Calculated properties

According to hybrid DFT (HSE06), AgCuIn2TeS3 in Cm (remark: doubtful: it includes the strain energy of another functional's geometry) has a formation energy of -0.51 eV atom⁻¹.

According to r2SCAN+SOC, a neutral magnesium vacancy defect in Pt2Zr2Mg in P4/mbm (30-atom host supercell) has a density of states within about 0.4 eV of the Fermi energy of 0.604 states/eV per atom.

At the PBEsol+D3(BJ) level, Ga2NP in P1 shows a calculated band gap of 0.24 eV.

According to DFT (r2SCAN), Zr3AlS in Cmcm has a density of states within about 0.4 eV of the Fermi energy of 0.639 states/eV per atom.

According to DFT (r2SCAN), a (010) slab of Al2Ga2InP5 in Cm (3.9 Å thick film) has an IP of 5.98 eV.

At the vdW-DF3-opt2 level, Co2AsTe2 in P63/mmc shows a calculated band gap of 0.00 eV.

At the DFT (r2SCAN) level, a (001) slab of Mo8WNb3 in Immm (4.7 Å thick film) shows a mean NN distance of 2.579 Å, a film thickness measured between the outermost atomic centers of 3.036 Å and a min. internuclear distance of 2.470 Å.

According to DFT (r2SCAN), CuAuAl2Se4 in I-4 has a formation energy of -0.66 eV atom⁻¹.

According to hybrid DFT (HSE06), Mg2SeTe in P3m1 has a formation energy of -1.21 eV atom⁻¹.

At the r2SCAN+SOC level, a (0001) slab of RhSr3N3 in P63/m (13.1 Å thick film) shows a work function of 2.84 eV.

At the DFT (LDA) level, SrNiS2O in Cmcm (remark: doubtful: it includes the strain energy of another functional's geometry) shows a ΔE_mix vs. P63/mmc SrNiO3 and P63/mmc SrNiS3 of -5.513 meV/atom.

At the PET-OMat-S (machine-learned potential) level, NiRu2Lu3 in P4/mmm shows an incompressibility of 114 GPa.

At the hybrid DFT (HSE06) level, a (010) slab of Pb4BaSe5 in Immm (6.2 Å thick film) shows a mean NN distance of 2.854 Å, a film thickness measured between the outermost atomic centers of 3.564 Å and a min. internuclear distance of 2.777 Å.

According to PBEsol+SOC, GaMnGe in P4/nmm has a calculated band gap of 0.00 eV.

According to hybrid DFT (HSE06), lithium replacing mercury in Zn2HgSSe2 in P3m1 (1-in-4 replacement) has a calculated HOMO-LUMO gap of 0.000 eV.

At the SevenNet-l3i5 (machine-learned potential) level, a neutral scandium-on-cobalt antisite defect in Zn2CoSc3 in P4/mmm (pure-element reservoirs, 24-atom supercell) shows an E_f of 2.07 eV.

At the DFT-PBEsol level, a (110) slab of InPtMg in I4mm (14.7 Å thick film) shows a density of states within about 0.2 eV of the Fermi energy of 0.359 states/eV per atom.

At the hybrid DFT (HSE06) level, a (100) slab of SnZr2 in P4/nmm (6.1 Å thick film) (remark: doubtful: it includes the strain energy of another functional's geometry) shows a surface energy per unit area of 1.82 J/m2.

According to DFT (r2SCAN), ZnIr3V2 in P4/mmm has a calculated band gap of 0.00 eV.

According to DFT-PBEsol, antimony replacing tellurium in RbCsTeSe in P3m1 (1-in-9 replacement) (remark: doubtful: the moment doesn't fit the electron count, so bands are partly filled on this k-mesh) has a cell spin magnetic moment of 1.166 μB and a maximum site-projected spin moment of 0.297 μB.

At the DFT (r2SCAN) level, a (010) slab of Pd8Pt3Mg2 in P-1 (17.7 Å thick film) shows a mean NN distance of 2.719 Å, a film thickness measured between the outermost atomic centers of 17.03 Å and a min. internuclear distance of 2.654 Å.

According to HSE06+D3(BJ), In substituting for Hf in HfSn3S7Te in P3m1 (1 in 4) has a density of states within about 0.4 eV of the Fermi energy of 0.119 states/eV per atom.

At the SevenNet-0 (machine-learned potential) level, Al4AsPSb2 in C2 shows a volume of 25.6 Å3/atom.

According to DFT (r2SCAN), lanthanum replacing strontium in SnInMg2Sr in I4mm (1-in-9 replacement) has a density of states within about 0.4 eV of the Fermi energy of 0.278 states/eV per atom.

According to DFT (r2SCAN), a neutral niobium-on-rhodium antisite defect in Cu4RhNb in F-43m (pure-element reservoirs, 24-atom supercell) has an E_f of 1.56 eV.

According to SOGGA, the (110) surface of YScCu in I4mm (14.1 Å film) has a density of states within about 0.2 eV of the Fermi energy of 1.325 states/eV per atom.

At the DFT (r2SCAN) level, Hf substituting for Mo (site 4 of 5) in TiMo11 in C2/m (1 in 33) shows a density of states within about 0.4 eV of the Fermi energy of 0.538 states/eV per atom.

At the BEEF-vdW level, a (11-20) slab of Zn2BeSeTe2 in P3m1 (6.1 Å thick film) (remark: doubtful: it includes the strain energy of another functional's geometry) shows a surface energy per unit area of 0.33 J/m2.

According to SOGGA, Mg substituting for V in VIr3 in Pm-3m (1 in 8) has an energy of substitution of 1.04 eV.

According to DFT (r2SCAN), sodium replacing indium in VInO4 in Cmcm (1-in-6 replacement) has an energy of substitution of 4.55 eV.

At the DFT-PBEsol level, Ga2AuPd5Sr2 in P4mm shows a reflectivity R(λ = 589 nm) of 60.79 %, a n(589 nm) of 2.133, a k (589 nm) of 3.456, a n(193 nm) of 1.134 and a k (193 nm) of 1.153.

At the MN15 level, Te substituting for S in Zn4SSe3 in Amm2 (25% Te) shows a calculated maximum gap around the Fermi energy of 3.559 eV and a calculated HOMO-LUMO gap of 3.559 eV.